First-principles data

- Pt$_3$Ge$_2$Si$_2$ (C2/m, No. 12), (001) facet, 14.9 Å film: HLE17 density of states within about 0.2 eV of the Fermi level 0.400 states/eV per atom
- SrLi$_2$AsH (Cmcm, No. 63): PBEsol hole mass (harmonic mean over directions) 0.359 m_e, shear modulus (Hill average) 30.46 GPa, Young's modulus (Hill average) 72.78 GPa, Poisson's ratio (Hill average) 0.195, longitudinal speed of sound in a polycrystal 4.781 km/s, transverse speed of sound in a polycrystal 2.944 km/s
- AuCaBa$_2$ (R3m, No. 160), (11$\bar{2}$0) facet, 6.7 Å film: HISS calculated band gap 0.00 eV
- HfNiGe2 (P4/nmm), neutral Ge interstitial, 32-atom cell, from the pure elements: N12 (remark: doubtful: it includes the strain energy of another functional's geometry) formation energy 2.10 eV